Simulation summary

r2SCAN predicts that monoclinic GaPdY₂ (P2₁/m) has a bulk modulus of 74 GPa.
r2SCAN gives monoclinic Au₂Pt₃Ba₈ (C2/m) a bulk modulus of 22 GPa.